| Compound | System | Theory | Remark | Result |
|---|---|---|---|---|
| ferropseudobrookite (ferrous dititanate) | temperature: 300 | Boltzmann equation in the hybrid HSE06 | without scattering by spins | average lattice thermal conductivity at 300 K from the Boltzmann transport equation (HSE06) 7.25 W m⁻¹ K⁻¹; lattice thermal conductivity along the least conductive direction at 300 K (BTE, HSE06) 6.82 W m⁻¹ K⁻¹; ratio of κ$_{L}$ along the most conductive direction to that along the least conductive at 300 K (Boltzmann transport, HSE06) 1.17 |
| chalcopyrite silver aluminium telluride | temperature: 300 | Boltzmann equation in the hybrid HSE06 | - | average lattice thermal conductivity at 300 K from the Boltzmann transport equation (HSE06) 1.96 W m⁻¹ K⁻¹; lattice thermal conductivity along the least conductive direction at 300 K (BTE, HSE06) 1.88 W m⁻¹ K⁻¹; ratio of κ$_{L}$ along the most conductive direction to that along the least conductive at 300 K (Boltzmann transport, HSE06) 1.06; mean frequency-normalised phonon linewidth at 300 K from HSE06 Boltzmann transport 2.23 %; relative coherence contribution to the lattice thermal conductivity at 300 K (BTE, HSE06) 3.97 % |